Simulation summary

At the GGA-PBEsol level, MgGa2SnN4 (space group Pmm2) shows an atomic volume of 12.6 Å³ per atom.

According to MACE-MPA-0 (machine-learned potential), Na2SrO2 (space group #164) has an atomic volume of 15.7 Å³ per atom.

At the SG4 level, Mg2TiPb (space group P4/mmm) shows an atomic volume of 20.2 Å³ per atom.

According to vdW-DF3-opt1, BaCu2InS4 (space group I-42m) has an atomic volume of 21.7 Å³ per atom.

At the GGA-PBEsol level, CoNiV2Sb4 (space group P-3m1) (-0.75% biaxial strain in the (0001) plane) shows an atomic volume of 17.7 Å³ per atom.

At the HSE level, K2ZrCu2S4 (space group #12) shows an atomic volume of 21.0 Å³ per atom.

At the HISS+SOC level, K2Tl3 (space group #139) shows an atomic volume of 38.1 Å³ per atom.

According to PET-OMAD-S (machine-learned potential), Ca3YPt4 (space group I4/mmm) (+0.75% uniaxial strain along [001]) has an atomic volume of 20.3 Å³ per atom.

At the HSE level, Ti4W5 (space group I4/mmm) shows an atomic volume of 16.1 Å³ per atom.

According to MACE-MPA-0 (machine-learned potential), PtAuO2 (space group #10) has an atomic volume of 15.0 Å³ per atom.

At the PET-OMAD-S (machine-learned potential) level, Cd2Hg2ZnSe5 (space group #119) shows an atomic volume of 27.2 Å³ per atom.

According to SevenNet-l3i5 (machine-learned potential), Mg8SnSi3O16 (space group #6) has an atomic volume of 11.1 Å³ per atom.